DFT results

wurtzite GaN, (H_i + Fe_Ga) complex, charge 0, spin 2, about Cs symmetry, nucleus: Ga with 4 N at 1.93 to 1.95 Å, 3.24 Å from the atom with the most spin, mean of 2 alike by r2SCAN on HSE06 geometries -> ⁶⁹Ga quadrupolar coupling constant CQ -3.06 MHz, spin density integrated over the atom's Voronoi cell 0.011 electrons